First-principles data

At the r2SCAN with half a core hole level, an O atom (neighbours Ga at 1.88 Å (which has 4 O), Zn at 1.94 Å (4 O), Zn at 2.05 Å (4 O), Zn at 2.27 Å (4 O); 2.79 Å from the defect) at an O vacancy (charge +2; the missing O was bonded to 4 Zn; nearest metals Zn at 2.1 Å, Zn at 2.6 Å, Zn at 2.7 Å, Zn at 2.8 Å and Zn at 3.4 Å) in a-GaZnO (Ga:Zn = 1:5) (broadening = 1 eV, energy calibrated to expt. ZnO peak) (remark: not checked against measurements; a learned potential made the glass) shows a σ_peak (O K-edge absorption, 1st of 4 peaks) of 0.97 Mb, a X-ray absorption cross-section σ at the 2nd of 4 O K-edge peaks of 0.94 Mb, an O K-edge absorption cross section at the 3rd of 4 peaks of 0.75 Mb and a maximum cross-section of the 4th of 4 peaks in the O K-edge absorption spectrum of 0.44 Mb.

According to r2SCAN with half a core hole, an O atom (neighbours Ga at 1.86 Å (which has 4 O), Ga at 2.01 Å (5 O), Zn at 2.07 Å (4 O), Zn at 2.37 Å (4 O)) in a-GaZnO (Ga:Zn = 1:2) (pristine, quenched model 3, 1 eV broadening, energies calibrated against the measured ZnO peak) (remark: not checked against measurements; a learned potential made the glass) has a σ_peak (O K-edge absorption, 1st of 2 peaks) of 1.54 Mb and a X-ray absorption cross-section σ at the 2nd of 2 O K-edge peaks of 0.79 Mb.

According to LAK with a full core hole on r2SCAN geometries, an O atom (neighbours In at 2.10 Å (which has 5 O), In at 2.14 Å (6 O), In at 2.19 Å (6 O), In at 2.23 Å (6 O)) in a-InGaZnO (In:Ga:Zn = 1:2:1) (pristine, quenched model 5, 1 eV broadening, energies calibrated against the measured ZnO peak) (remark: not checked against measurements; a learned potential made the glass) has a σ_peak (O K-edge absorption, 1st of 3 peaks) of 1.30 Mb, a X-ray absorption cross-section σ at the 2nd of 3 O K-edge peaks of 0.55 Mb and an O K-edge absorption cross section at the 3rd of 3 peaks of 0.77 Mb.

According to r2SCAN with a full core hole, an O atom (of a hydroxyl; neighbours Ga at 1.95 Å (which has 5 O), In at 2.12 Å (6 O); H at 0.982 Å; 0.98 Å from the defect) at interstitial H (charge +1; as a hydroxyl; nearest metals Ga at 2.3 Å, Ga at 2.6 Å, In at 2.8 Å, Zn at 2.9 Å and In at 3.0 Å) in InGaZnO4 quenched into the amorphous state at 3 K ps⁻¹ (broadening = 1 eV, energy calibrated to expt. ZnO peak) (remark: not checked against measurements; a learned potential made the glass; includes a lasting rearrangement of the glass) has a σ_peak (O K-edge absorption, 1st of 2 peaks) of 0.77 Mb and a X-ray absorption cross-section σ at the 2nd of 2 O K-edge peaks of 1.42 Mb.

At the LAK with a full core hole on r2SCAN geometries level, an O atom (of a hydroxyl; neighbours In at 2.13 Å (which has 6 O), In at 2.19 Å (5 O), In at 2.30 Å (6 O); H at 1.000 Å; 1.0 Å from the defect) at interstitial H (charge +1; as a hydroxyl; nearest metals Ga at 2.5 Å, In at 2.6 Å, In at 2.6 Å, In at 2.9 Å and In at 2.9 Å) in a-InGaO (In:Ga = 1:2) (broadening = 1 eV, energy calibrated to expt. ZnO peak) (remark: not checked against measurements; a learned potential made the glass; includes a lasting rearrangement of the glass) shows a σ_peak (O K-edge absorption, 1st of 3 peaks) of 0.83 Mb, a X-ray absorption cross-section σ at the 2nd of 3 O K-edge peaks of 1.19 Mb and an O K-edge absorption cross section at the 3rd of 3 peaks of 0.42 Mb.

According to r2SCAN with a full core hole, an O atom (neighbours Ga at 1.83 Å (which has 4 O), Ga at 1.88 Å (5 O), In at 2.14 Å (5 O)) in a-InGaZnO (In:Ga:Zn = 1:4:1) (pristine, quenched model 2, 1 eV broadening, energies calibrated against the measured ZnO peak) (remark: not checked against measurements; a learned potential made the glass) has a σ_peak (O K-edge absorption, 1st of 5 peaks) of 1.22 Mb, a X-ray absorption cross-section σ at the 2nd of 5 O K-edge peaks of 0.75 Mb, an O K-edge absorption cross section at the 3rd of 5 peaks of 0.81 Mb, a maximum cross-section of the 4th of 5 peaks in the O K-edge absorption spectrum of 0.50 Mb and a maximum cross-section of the 5th of 5 peaks in the O K-edge absorption spectrum of 0.43 Mb.

At the LAK with a full core hole on r2SCAN geometries level, an O atom (neighbours Zn at 1.86 Å (which has 4 O), Zn at 2.01 Å (5 O), In at 2.12 Å (5 O), In at 2.27 Å (5 O); 2.72 Å from the defect) at an O vacancy (charge 0; the missing O was bonded to 2 In and 2 Zn; nearest metals In at 1.6 Å, Zn at 1.9 Å, In at 2.2 Å, Zn at 2.7 Å and In at 3.8 Å) in a-InZnO (In:Zn = 5:1) (broadening = 1 eV, energy calibrated to expt. ZnO peak) (remark: not checked against measurements; a learned potential made the glass; it may ionize in a larger cell) shows a σ_peak (O K-edge absorption, 1st of 2 peaks) of 1.01 Mb and a X-ray absorption cross-section σ at the 2nd of 2 O K-edge peaks of 0.62 Mb.

At the r2SCAN with half a core hole level, an O atom (neighbours Ga at 1.80 Å (which has 4 O), Ga at 1.83 Å (5 O), Zn at 2.07 Å (4 O)) in a-GaZnO (Ga:Zn = 5:1) (pristine, quenched model 4, 1 eV broadening, energies calibrated against the measured ZnO peak) (remark: not checked against measurements; a learned potential made the glass) shows a σ_peak (O K-edge absorption, 1st of 5 peaks) of 0.92 Mb, a X-ray absorption cross-section σ at the 2nd of 5 O K-edge peaks of 0.94 Mb, an O K-edge absorption cross section at the 3rd of 5 peaks of 1.01 Mb, a maximum cross-section of the 4th of 5 peaks in the O K-edge absorption spectrum of 0.97 Mb and a maximum cross-section of the 5th of 5 peaks in the O K-edge absorption spectrum of 0.51 Mb.

At the LAK with a full core hole on r2SCAN geometries level, an O atom (neighbours Ga at 1.83 Å (which has 4 O), Ga at 1.84 Å (4 O), Zn at 2.35 Å (5 O), In at 2.37 Å (6 O)) in amorphous In-Ga-Zn oxide (In:Ga:Zn = 2:3:1) (defect-free, quenched sample 1, 1 eV broadening, energy scale calibrated to ZnO's measured peak) (remark: not checked against measurements; a learned potential made the glass) shows a σ_peak (O K-edge absorption, 1st of 3 peaks) of 1.08 Mb, a X-ray absorption cross-section σ at the 2nd of 3 O K-edge peaks of 1.00 Mb and an O K-edge absorption cross section at the 3rd of 3 peaks of 0.62 Mb.

According to r2SCAN with half a core hole, an O atom (neighbours Ga at 1.93 Å (which has 4 O), Zn at 2.09 Å (5 O), In at 2.15 Å (5 O), In at 2.18 Å (6 O)) in a-InGaZnO (In:Ga:Zn = 5:1:3) (pristine, quenched model 2, 1 eV broadening, energies calibrated against the measured ZnO peak) (remark: not checked against measurements; a learned potential made the glass) has a σ_peak (O K-edge absorption, 1st of 2 peaks) of 1.05 Mb and a X-ray absorption cross-section σ at the 2nd of 2 O K-edge peaks of 1.17 Mb.

At the r2SCAN with half a core hole level, an O atom (neighbours Zn at 1.89 Å (which has 3 O), Zn at 1.91 Å (3 O), Zn at 1.95 Å (4 O), Zn at 2.13 Å (4 O); 2.73 Å from the defect) at an O vacancy (charge +2; the missing O was bonded to 1 Ga and 2 Zn; nearest metals Ga at 2.3 Å, Zn at 2.4 Å, Zn at 2.9 Å, Ga at 2.9 Å and Ga at 3.1 Å) in a-GaZnO (Ga:Zn = 1:1) (broadening = 1 eV, energy calibrated to expt. ZnO peak) (remark: not checked against measurements; a learned potential made the glass) shows a σ_peak (O K-edge absorption, 1st of 2 peaks) of 0.74 Mb and a X-ray absorption cross-section σ at the 2nd of 2 O K-edge peaks of 1.08 Mb.

According to LAK with a full core hole on r2SCAN geometries, an O atom (neighbours Zn at 2.02 Å (which has 4 O), Zn at 2.03 Å (4 O), In at 2.20 Å (5 O), In at 2.24 Å (6 O)) in a-InZnO (In:Zn = 1:3) (pristine, quenched model 6, 1 eV broadening, energies calibrated against the measured ZnO peak) (remark: not checked against measurements; a learned potential made the glass) has a σ_peak (O K-edge absorption, 1st of 4 peaks) of 0.97 Mb, a X-ray absorption cross-section σ at the 2nd of 4 O K-edge peaks of 0.78 Mb, an O K-edge absorption cross section at the 3rd of 4 peaks of 0.70 Mb and a maximum cross-section of the 4th of 4 peaks in the O K-edge absorption spectrum of 0.42 Mb.